DD-PBE0 on HSE06 geometries run on wurtzite aluminum nitride [P6₃mc], B-Mg pair (B_Al–Mg_Al), charge +1, spin 1, about Cs symmetry, nucleus: Al with 4 N at 1.87 to 1.91 Å, 5.88 Å from the atom with the most spin, mean of 2 alike finished: ²⁷Al quadrupolar coupling constant = 5.34 MHz, N↑ − N↓ in the atom's Voronoi cell = -0.004 electrons